gaseous S(OtBu)2⁺, doublet, cation of: bis(tert-butoxo)sulfur by ωB97X-D3(BJ) => min. S-O distance (centre to ligand) 1.521 Å, longest S–O distance from the central atom to a ligand 1.551 Å, ∠O–S–O 106 °